{"formula": "Ga6AlP3As4", "sg": "Imm2", "xc": "PBEsol", "calculated band gap Eg [eV]": 1.13}
{"formula": "MgCu2In2S5", "sg": "Cm", "xc": "r2SCAN", "crystal density [g/cm3]": 4.152, "⟨dNN⟩ [Å]": 2.347}
{"formula": "Ta2Nb2Ru5Co", "sg": "C2/m", "xc": "PET-OMat-S (machine-learned potential)", "ΔE relative to the Cm ordered structure (80% unlike pairs) [meV/atom]": 8.820}
{"formula": "copper(II) metavanadate", "sg": "P-1", "case": "-1.6% (001) biaxial strain", "xc": "HSE06", "cell volume per atom [A^3/atom]": 12.8}
{"formula": "Y3GaAl3P7", "sg": "R3m", "xc": "GW (G0W0@PBEsol)", "calculated min. direct gap [eV]": 1.931}
{"formula": "Hf2CrMoN2", "sg": "Amm2", "xc": "PBEsol", "remark": "doubtful", "total magnetic moment per atom [μB/atom]": 0.14}
{"formula": "ordered Ir2Te1.25S1.75", "sg": "P1", "case": "+2.4% (001) biaxial strain", "xc": "PBEsol", "reflectance at 589 nm [%]": 49.45, "real part of the complex refractive index at 589 nm": 4.171, "k (589 nm)": 2.503, "real part of the complex refractive index at 193 nm": 1.726, "k (193 nm)": 2.133}
{"formula": "BiFeO3", "sg": "P4mm", "case": "+3% uniaxial strain along [100]", "xc": "PBEsol+DMFT", "calculated band gap Eg [eV]": 1.74}
{"formula": "α-arsenic(III) telluride", "case": "shear strain of +4.5% between the [001] and [010] directions", "xc": "PET-OMat-S+D3(BJ) (machine-learned potential)", "strain-induced change in total energy [meV/atom]": 6.817, "shear stress component [GPa]": 1.757}
{"formula": "CuHf", "sg": "Pm-3m", "xc": "LDA", "formation energy [eV/atom]": -0.12}
{"formula": "Au2Ag3", "sg": "P2/m", "xc": "SevenNet-l3i5 (machine-learned potential)", "formation energy [eV/atom]": -0.04}
{"formula": "Y2MnRu2", "sg": "Immm", "xc": "r2SCAN", "cell volume per atom [A^3/atom]": 20.2}
{"formula": "YCrFeCoC", "sg": "Pmmm", "case": "-3% (001) biaxial strain", "xc": "r2SCAN", "total magnetic moment per atom [μB/atom]": 0.77}
{"formula": "C7H5P", "sg": "Pc", "case": "+0.5% uniaxial deformation along [010]", "xc": "r²SCAN+D3(BJ)", "calculated min. direct gap [eV]": 3.400}
{"formula": "In2Sc3Ga2N7", "sg": "I4mm", "xc": "r2SCAN", "crystal density [g/cm3]": 6.289, "⟨dNN⟩ [Å]": 2.177, "a-axis lattice constant [Å]": 3.185, "c [Å]": 31.34, "avg. 1NN shell distance (In site) [Å]": 2.278}
{"formula": "CuAuInAlTe4", "sg": "I-4", "case": "+1.6% biaxial strain in the (110) plane", "xc": "LDA", "cell volume per atom [A^3/atom]": 29.1}